First-principles data

A substitutional Cu impurity at the Ni site (Cu(Ni)) (11-fold site) in Ni6HfGe4 (P-6m2, hexagonal) (substituted fraction x = 1/18) was studied in r2SCAN+rVV10, where its density of states within about 0.4 eV of the Fermi level equals 0.466 states/eV per atom.
Within PBEsol, a substitutional Al impurity at the In site (Al(In)) in Pt4Pd5In4 (P-1, triclinic) (substituted fraction x = 1/8) is found to have a density of states within about 0.4 eV of the Fermi level of 0.432 states/eV per atom.
A neutral In-on-Ni antisite in La2Pt3NiIn2 (P3m1) (32-atom cell) was studied in r2SCAN+rVV10, where its density of states within about 0.4 eV of the Fermi level equals 0.513 states/eV per atom.
Within HSE06, a substitutional Ta impurity at the vanadium site (Ta(V)) in quadruple perovskite CaPd3V4O12 (substituted fraction x = 1/8) is found to have a density of states within about 0.4 eV of the Fermi level of 0.026 states/eV per atom, a spin polarisation near the Fermi level of 99.31 %, a net spin moment of the cell of 8 μB and a largest spin moment on one atom of 1.484 μB.
Within HSE06, Y6GaBi2 (P-62m) is found to have a density of states within about 0.4 eV of the Fermi level of 0.996 states/eV per atom.
Within HSE03, a substitutional N impurity at the C site (N(C)) in TiTa2C2 (C2/c, monoclinic) (substituted fraction x = 1/12) is found to have a density of states within about 0.4 eV of the Fermi level of 0.425 states/eV per atom.
Within HSE06, Ag4Cu4PO5 (C2, monoclinic) (long dopant–dopant distance) (remark: doubtful: the cells may be in different spin or electronic states, so their differences needn't come from the stated change) is found to have a density of states within about 0.4 eV of the Fermi level of 0.190 states/eV per atom.
Within optB88-vdW, a substitutional Au impurity at the Ru site (Au(Ru)) in Sc4RuZnGa2 (R-3m, rhombohedral) (substituted fraction x = 1/4) is found to have a density of states within about 0.4 eV of the Fermi level of 0.530 states/eV per atom.
Within HSEsol, Hf5TiC3N3 (P3m1) is found to have a density of states within about 0.4 eV of the Fermi level of 0.207 states/eV per atom.
A substitutional Mo impurity at the Fe site (Mo(Fe)) (8-fold site) in Ti3VFe4 (P4/mmm, tetragonal) (substituted fraction x = 1/16) was studied in r2SCAN+rVV10 (remark: doubtful), where its density of states within about 0.4 eV of the Fermi level equals 0.665 states/eV per atom, its spin polarisation near the Fermi level equals -10.28 %, its net spin moment of the cell equals 8.923 μB and its largest spin moment on one atom equals 2.312 μB.
Sc4SbTe3 (Cmmm, orthorhombic) was studied in LDA, where its density of states within about 0.4 eV of the Fermi level equals 0.695 states/eV per atom.
Within LDA, Nb6AlSn (Pm-3, cubic) is found to have a density of states within about 0.4 eV of the Fermi level of 1.203 states/eV per atom.
Within HSEsol, Mn3Ir2Pt10Ga (P4mm) (middle pair) is found to have a density of states within about 0.4 eV of the Fermi level of 0.498 states/eV per atom, a spin polarisation near the Fermi level of 12.24 %, a net spin moment of the cell of 13.81 μB and a largest spin moment on one atom of 4.335 μB.
A neutral Mo vacancy (site 1 of 2) in W3Mo4 (I4/mmm) (35-atom cell) was studied in MS-PBEl, where its density of states within about 0.4 eV of the Fermi level equals 0.556 states/eV per atom.
Within LDA, Ti2Co3Sn2 (R3m, rhombohedral) is found to have a density of states within about 0.4 eV of the Fermi level of 0.644 states/eV per atom, a spin polarisation near the Fermi level of 24.80 % and a largest spin moment on one atom of 0.601 μB.
Within HSE06, InAlTe3 (R3m, rhombohedral) is found to have a density of states within about 0.4 eV of the Fermi level of 0.208 states/eV per atom.